Computed values

crystal & system & method & remark & result \\
\hline
reaction Mo((CH3)3CN)2(N(CH3)2)2(NH2)* → Mo((CH3)3CN)2(N(CH3)2)(NH2)* + N(CH3)2* on Mo/N-terminated β-Mo2N(001) & - & RPBE//rev-vdW-DF2 & - & activation barrier from the adsorbed reactant 0.11 eV \\
pristine p(2×2)-reconstructed Si(100) with buckled dimers & Zr atom (bonded to 4 N, and to 2 Si of the surface) of intact adsorbed Zr(NMe2)4, adsorbate coverage of 0.85 per nm² & HSE06 ΔSCF on r²SCAN+rVV10 geometries & its lab check passed, but had no case like this; its calibration, in a metal, may not carry over; less sure, as electrons probably drifted into a level that the hole pulls down; less sure for a transition metal in a compound & core-level Zr 3d5/2 binding energy (from the vacuum level of the adsorbate-free surface, calibrated to one measured line) 185.71 eV \\
InP (F-43m) at a substitutional C doping level of 6.1×10²⁰ cm⁻³ (P-site dopant fraction x = 3.12%) & periodically repeated neutral impurity, at the pure host's r2SCAN+rVV10 lattice constants, SOC not included & HSE06 on r²SCAN geometries & not checked against measurements & number of free holes per dopant 1; calculated band gap of the undoped host 1.397 eV \\
Zn-site-doped ZnO (P63mc, [Ti]/([Ti]+[Zn]) = 2.78%, N_Ti = 1.2×10²¹ cm⁻³) & neutral dopants in a periodic supercell, undoped r2SCAN lattice parameters, without SOC & TASK on r²SCAN geometries & not checked against measurements; one dopant per cell can't show mixed charge states; dopant states pin the Fermi level, so the carrier count is an estimate & number of free electrons per dopant 1.68 \\